Computed values

Crystal & Symmetry & System & Theory & Near-Fermi-level density of states (DOS, window half-width ≈ 0.2 eV) [states/eV per atom] & Energy relative to the unstrained structure [meV per atom] & Mean biaxial stress (tension positive) [GPa] \\
\hline
Rh₇Ti & Fm3̄m & under biaxial strain of +1% in the (001) plane & DFT (PBEsol) & 0.875 & 3.718 & 4.293 \\